Calculated properties

Compound & Space group & System & Method & Result & measured \\
\hline
TiTaWN$_{3}$ & Pm & at p = 4.5 GPa & r2SCAN+rVV10 & average DOS within approximately ±0.4 eV of the Fermi level 0.181 states/eV per atom & - \\
AlPO$_{4}$ & P2$_{1}$ & - & HSEsol & computed band gap 7.27 eV & AlPO4 (phase not stated): optical gap 8.1 eV \\